DFT results

formula; system; theory; remark; adhesion energy per unit area between the Ti and the upper Mo [J/m²]
bcc-Mo(110)/hcp-Ti(0001)/bcc-Mo(110) trilayer with 4 atomic layers of Ti; from bottom to top, 15:14:15 cell coincidence, strain no more than 0.9%, close-packed rows aligned; RPBE; "the same calculation in r2SCAN missed its lab check; an idealized interface"; 4.25